Simulation summary

* pristine (001) facet of m-HfO₂, surface Hf atom (bonded to 6 O; 0.9 Å below the adsorbate-free surface's top heavy atom) beside reacted SiMe3Cl (split into C3H9Si (on O) and Cl (on Hf)), coverage = 0.95/nm2: PBEsol ΔSCF on r²SCAN+rVV10 geometries (remark: its lab check passed, but had no case like this; the surface is metastable, as it has a lower form; other products may be lower; less sure for a transition metal in a compound) hafnium 4f7/2 core-electron binding energy shift (ΔCEBE) from the same level in the substrate 0.02 eV
* α-cristobalite SiO₂(101) with 4.9 Q³ silanols/nm², Hf atom (in Cl3H2HfO3Sn; bonded to 2 O and 3 Cl) of the adsorbed product of the step Sn-O-H* + HfCl4 → Sn-O-HfCl3* + HCl (earlier: SnCl4 binds at O-H and loses Cl as HCl, then H2O replaces the grafted group's Cl with OH, releasing HCl (three times)), coverage = 0.61/nm2: HSE06 ΔSCF on r²SCAN+rVV10 geometries (remark: not checked against measurements; the product may have lower forms; less sure for a transition metal in a compound) shift in Hf 4f7/2 core ionisation energy relative to hafnium attached to 4 Cl in HfCl₄ gas -1.16 eV
* clean TiN(100) slab, Hf atom (bonded to 3 N and 5 C, and to N of the surface) of intact adsorbed HfCp(NMe2)3, coverage = 0.86/nm2: r²SCAN ΔSCF on r²SCAN+rVV10 geometries (remark: not checked against measurements; less sure for a transition metal in a compound) core-level Hf 4f7/2 binding-energy shift (relative to Hf bonded to 3 N and 5 C in gaseous HfCp(NMe2)3, after adding the adsorbate-free surface's work function) -1.28 eV, initial-state part of the Hf 4f7/2 shift (relative to Hf bonded to 3 N and 5 C in gaseous HfCp(NMe2)3, after adding the adsorbate-free surface's work function) 1.59 eV, final-state (screening) part of the Hf 4f7/2 shift (relative to Hf bonded to 3 N and 5 C in gaseous HfCp(NMe2)3, after adding the adsorbate-free surface's work function) -2.87 eV
* adsorbate-free W (110) facet, Hf atom (in C10H10Hf; bonded to 8 C, and to 4 W of the surface) of reacted HfCp2Me2 (split into C10H10Hf (on W) and 2 × CH3 (on W)), coverage = 0.88/nm2: RPBE ΔSCF on r²SCAN+rVV10 geometries (remark: not checked against measurements; other products may be lower; less sure for a transition metal in a compound) core-level Hf 4f7/2 binding-energy shift (relative to Hf bonded to 12 C in gaseous HfCp2Me2, after adding the adsorbate-free surface's work function) -1.37 eV